Computed values

amorphous In-Ga-Zn oxide (In:Ga:Zn = 1:4:1), O atom (bonded to 3 Ga; 3.31 Å from the defect) at an O vacancy holding one H (charge -1; as H on metal; the missing O was bonded to 2 Ga and 1 Zn; nearest metals Ga at 1.3 Å, Ga at 1.7 Å, Zn at 2.1 Å, Ga at 3.0 Å and Ga at 3.5 Å) / r2SCAN (remark: such values missed their lab check; a learned potential made the glass; metals trap two of the electrons, and in HSE06 such forms are almost never as stable as charge +1) / ¹⁷O quadrupole coupling constant (C_Q): 5.90 MHz / quadrupolar asymmetry: 0.30
zinc-blende Si₀.₅Ge₀.₅, Tc-for-Si substitution (TcSi), an ordered alloy, charge 0, spin 1/2, about D2d symmetry, nucleus: Tc with 4 Ge at 2.42 to 2.43 Å, part of the defect and with the most spin / PBEsol on HSE06 geometries (remark: another electronic state than HSE06's; not a gapped ground state in this method) / spin density integrated over the atom's Voronoi cell: 0.330 electrons
amorphous indium gallium zinc oxide with an atomic ratio of In:Ga:Zn = 1:3:6, O atom (bonded to 1 Ga and 2 Zn; 3.46 Å from the defect) at an O vacancy holding two H (charge 0; as two H on metals; the missing O was bonded to 4 Zn; nearest metals Zn at 1.8 Å, Zn at 2.1 Å, Zn at 2.4 Å, Zn at 2.8 Å and Ga at 3.4 Å) / r2SCAN (remark: such values missed their lab check; a learned potential made the glass) / ¹⁷O quadrupole coupling constant (C_Q): 4.95 MHz / quadrupolar asymmetry: 0.41
wurtzite Zn0.67Mg0.33O with Sc on 12.5% of the cation sites and compensating vacancies on 6.25% of the cation sites, stress-free, one quasi-random Zn23Mg16Sc6O48 cell, single domain / r2SCAN (remark: not checked against measurements) / elastic stiffness coefficient c11 (Voigt notation): 168 GPa / elastic stiffness coefficient c12 (Voigt notation): 104 GPa / elastic stiffness coefficient c13 (Voigt notation): 87 GPa / elastic stiffness coefficient c33 (Voigt notation): 96 GPa / elastic stiffness coefficient c44 (Voigt notation): 46 GPa
clean MgO(100), surface O atom (bonded to 4 Mg, and to Si of the adsorbate; 0.6 Å above the adsorbate-free surface's top heavy atom) beside intact adsorbed SiHCl3, coverage 0.71 × 10¹⁴ cm⁻² / r2SCAN ΔSCF on r2SCAN+rVV10 geometries (remark: its lab check passed, but had no case like this; a bond of the surface opens) / O 1s BE (vs. E_vac of the adsorbate-free surface, one-point calibration to experiment): 535.96 eV / O 1s binding energy shift relative to the substrate peak: 2.09 eV / ΔBE_initial(O 1s) vs. substrate peak: 2.12 eV / final-state relaxation term in BE(O 1s) − BE(substrate O 1s): -0.03 eV
the reaction Ru(dmbd)(CO)3(g) + 3 CH3OH(g) → Ru(s) + dmbd(g) + 6 HCHO(g), dmbd: 2,3-dimethylbutadiene / CCSD(T) with measured sublimation enthalpies / reaction enthalpy at 298 K: 4.80 eV
unsaturated bond on a Ga atom bonded to three N atoms, close to the interface of SiO₂ on the polar faces of Al₀.₂₅Ga₀.₇₅N, 0.6 Å into the Al0.25Ga0.75N from interface 1, the metal face, (0001), of Al0.25Ga0.75N against SiO2, total charge 0, reaction: among the atoms of Ga-H + H′2, a step that breaks Ga-H and H-H and forms Ga-O and H-H / HISS (remark: one path at one site in one model; the H2 is bound to the site; not checked against measurements) / E(initial) w.r.t. isolated passivated site (q = 0) + gas-phase H₂: -0.38 eV
ordered Hf₀.₅Zr₀.₅O₂ (space group Pc), H-Al pair (Hᵢ–Al_Zr), spin magnetic moments of 0 and 1 μB in charge states 0 and -1, respectively / DD-r2SCAN (remark: one charge is never the lowest (negative U); such values missed their lab check) / Franck–Condon shift dFC in charge state 0, from the geometry of charge state -1: 1.13 eV / electron–phonon coupling strength (Huang–Rhys factor) in charge state 0, from the geometry of charge state -1: 26 / effective vibrational energy ħΩ of the charge 0 state along the 0/-1 configuration coordinate: 37 meV / effective vibrational energy ħΩ of the charge -1 state along the 0/-1 configuration coordinate: 35 meV
reaction Si₃H₈* → SiH₃SiH₂* + SiH₃* on Si-terminated TaSi₂(101̄2) precovered with 7.9 CH₃ per nm², slab cell with a surface area of 1.53 nm² / r2SCAN+rVV10//rev-vdW-DF2 (remark: the same calculation in rev-vdW-DF2 missed its lab check on clean surfaces' barriers; the layer has a lower arrangement that the search missed; the surface itself rearranges; counts from the reactant's rearranged layer; the top may be too high, as its layer is in a higher form than the reactant's; any barrier to entering the layer is left out; further bonds break past the saddle) / transition-state level on the energy profile, with the gas-phase reactant as zero: 0.71 eV
unpassivated Co(0001) surface, reaction TiCl3* → TiCl2* + Cl* (further dissociation; following TiCl4 → TiCl3* + Cl*; the grafted Ti is bonded to seven Co of the surface), in-plane supercell area 0.84 nm² / r2SCAN+rVV10 / Bader charge of the reacting Co atom at the transition state: 0.11 e / Bader charge of the reacting Ti atom at the transition state: 1.53 e / Bader charge of the reacting Cl atom at the transition state: -0.61 e
NiSi(010) surface step SiF₂I₂(ad) → SiFI₂(ad) + F(ad) (Ni/Si-terminated, cell edges b < a < c) / rev-vdW-DF2 (remark: this method missed its lab check; the path may rise further; only an estimate, as no saddle converged) / activation energy (Ea) relative to the adsorbed reactant state: 0.18 eV / transition-state level on the energy profile, with the gas-phase reactant as zero: -0.46 eV
Pca2_1 Hf₀.₅Zr₀.₅O₂(001) ferroelectric capacitor with RuAl(110) top and bottom electrodes in short circuit, 8 cation planes, ordered alloy, strained CsCl-type RuAl (film lattice), abrupt monodomain, P vs cubic fluorite, +1/2 H per outermost cation at the top interface, P away from the top interface / PBEsol on r2SCAN+rVV10 geometries (remark: the same calculation in HSE06 missed its lab check) / electron SBH at the interface on the tail side of the polarization vector: 1.30 eV / electron barrier Φe at the interface with positive bound polarization charge: 1.48 eV / Schottky barrier for holes ΦBp (P away from the contact): 2.74 eV / p-type SBH (polarization into the interface): 2.57 eV